First-principles data

dissociation of TaF2* into TaF* and F* on N-terminated ε-TaN(10-11) / optB88-vdW//rev-vdW-DF2 (remark: the same calculation in rev-vdW-DF2 missed its lab check) / transition-state energy relative to the adsorbed reactant 0.64 eV
isolated system of one neutral copper atom and one neutral palladium atom, lowest electronic state found, spin-unrestricted / scalar-relativistic r2SCAN / net number of unpaired spins at a separation of 0.7 Å 1 / net number of unpaired spins at a separation of 0.8 Å 1 / net number of unpaired spins at a separation of 0.9 Å 1 / net number of unpaired spins at a separation of 1 Å 1 / net number of unpaired spins at a separation of 1.1 Å 1 / net number of unpaired spins at a separation of 1.2 Å 1
4H-SiC in P63mc, N–H defect pair (N_{i}–H_{i}), 4H polytype, charge +1, spin 1/2, about Cs symmetry, nucleus: C with 4 Si at 1.84 to 1.91 Å, 2.7 Å from the atom with the most spin, mean of 2 alike / r2SCAN on HSE06 geometries / net unpaired spin inside the atomic Voronoi polyhedron 0.029 electrons
the reaction CH3* → CH2* + H* on Si/Ti-terminated C54-TiSi2(131) (axes a < b < c) / harmonic transition-state theory on r2SCAN+rVV10//rev-vdW-DF2 (remark: the same calculation in rev-vdW-DF2 missed its lab check on barriers) / log10 k_fwd (s⁻¹) at 200 °C 5.0 / log10 k_fwd (s⁻¹) at 300 °C 6.3 / log10 k_fwd (s⁻¹) at 400 °C 7.3 / log10 of the reverse rate constant in s⁻¹ at 300 °C, per site at unit coverages 5.7
amorphous HfO2 between TiN(001) electrodes with 5.2 more O per nm², Ti atom (bonded to 5 N at 2.05 to 2.13 Å; 2.2 Å from the defect's centre; 2.0 Å into the electrode from the electrode's outer plane) at an N vacancy (4.3 Å into the electrode from the electrode's outer plane) in a stack / LAK ΔSCF on r2SCAN geometries (remark: atoms' shifts narrowly missed their lab check; one small model of the interface; the stack has a lower, rebuilt form; includes a wider rearrangement of the stack) / ΔBE (Ti 2p, same atom, with defect minus without) -0.50 eV
amorphous InGaZnO4 quenched at 3 K/ps, O atom (bonded to 1 In, 2 Ga and 1 Zn; 2.75 Å from the defect) at interstitial H (charge +1; as a hydroxyl; nearest metals Ga at 2.5 Å, Ga at 2.6 Å, In at 2.6 Å, In at 2.7 Å and In at 2.7 Å) / r2SCAN meta-GGA (remark: not checked against measurements; a learned potential made the glass; without the cell's charged background, about 0.2 eV higher per unit of positive charge; with the core hole its sign may differ) / ΔE_B(O 1s, initial state) with respect to the pristine-film O average 0.26 eV / defect-induced initial-state shift in the O 1s binding energy of the same atom 0.27 eV
amorphous In-Ga-Zn oxide (In:Ga:Zn = 2:1:1), O atom (bonded to 1 In and 2 Ga; 2.75 Å from the defect) at interstitial H (charge +1; as a hydroxyl; nearest metals Zn at 2.3 Å, Zn at 2.3 Å, In at 2.6 Å, Ga at 2.8 Å and In at 3.0 Å) / r2SCAN meta-GGA (remark: not checked against measurements; a learned potential made the glass; without the cell's charged background, about 0.2 eV higher per unit of positive charge; with the core hole its sign may differ) / ΔE_B(O 1s, initial state) with respect to the pristine-film O average -0.13 eV / defect-induced initial-state shift in the O 1s binding energy of the same atom 0.03 eV
otherwise hydrogen-terminated Si(110) surface, band of the Si-H stretch of SiH bonded to three Si (2 modes per cell) at the reacting site after the step SiH2Cl2(g) → SiH2Cl* + Cl* (at two bonded surface atoms (bare Si and bare Si)), 1.3 nm² cell / r2SCAN+rVV10 (remark: the product may have lower forms) / min. harmonic freq. in the band 2170 cm-1 / highest harmonic normal-mode frequency within the band 2185 cm-1
initially bare α-quartz SiO2(0001), closed by siloxane bridges, after replacing 7.0 O per nm² by 2 F each, 1.44 nm² cell / r2SCAN+rVV10 (remark: a rebuilt layer, which a real surface needn't reach) / Bader charge before modification (mean), lifted surface Si bonded to 3 added F 3.35 e / ⟨q_Bader⟩ after modification, lifted surface Si bonded to 3 added F 3.39 e / Si–O bond length before modification, averaged over the intact back bonds of raised surface Si bonded to 3 added F 1.600 Å / avg. Si–O backbond length, post-modification (intact bonds only, raised surface Si with 3 added F attached) 1.594 Å
the reaction MoOF3* → MoOF2* + F* on Mo(110) precovered with 10.7 O per nm², 1.12 nm² cell / rev-vdW-DF2 (remark: this method puts whole depositions too far uphill; the layer rearranges into a higher form than its reference, and a lower one may exist; an adsorbed state may be short-lived; the layer has a lower arrangement that the search missed) / reaction energy with each species adsorbed separately -0.20 eV
product adduct in the gas-phase ligand-exchange reaction of IrCl(CO)3 with AlH3 to give IrH(CO)3 and AlH2Cl, singlet / ωB97X-D3(BJ) / S − S(separated reactants) at 298 K and 1 bar -143.6 J/(mol K) / iridium–aluminum interatomic distance for the additional bond joining the reactants 2.49 Å / Ir-Al MBO (additional reactant–reactant bond) 0.44 / iridium–hydrogen interatomic distance for the additional bond joining the reactants 1.74 Å / Ir-H MBO (additional reactant–reactant bond) 0.35 / overall charge on the first reactant's atoms by Hirshfeld (stockholder) partitioning -0.13 e
β-Si3N4, Si-site vacancy (V_{Si}), charge -1, spin 1/2, about C1 symmetry, nucleus: N with 2 Si at 1.63 Å, 3.18 Å from the atom with the most spin / DD-PBE0 on HSE06 geometries / ¹⁴N isotropic hyperfine coupling constant 6.26 MHz / b(¹⁴N) in A∥ = a + 2b 1.35 MHz / C_Q(¹⁴N) 0.89 MHz / net unpaired spin inside the atomic Voronoi polyhedron 0.026 electrons